DFT results

Task: estimate the PBEsol result for Pb4Se3Te (space group #12) ((100) plane strained biaxially by +0.75%).
Answer: unit-cell edge length a 14.40 Å, lattice parameter b 4.408 Å, unit cell dimension c 7.627 Å, mass per unit volume 8.313 g/cm^3, avg. NN distance r_NN 3.081 Å and shortest Se–neighbor distance in the first coordination shell 3.062 Å

Task: estimate the PBEsol result for NbW5 (space group Cmmm) (at 6 GPa).
Answer: unit-cell edge length a 3.147 Å, lattice parameter b 4.452 Å, unit cell dimension c 13.39 Å, mass per unit volume 17.92 g/cm^3, avg. NN distance r_NN 2.709 Å and shortest W–neighbor distance in the first coordination shell 2.704 Å